* monoclinic ZrO₂ (space group P2₁/c), substitutional Li on the Zr site, C1-symmetric defect with net charge -1: HSE06 at r²SCAN's lattice mean Li–O distance (defect Li to 2 O neighbours) 1.985 Å, bond length r(O–O) in the defect center 1.452 Å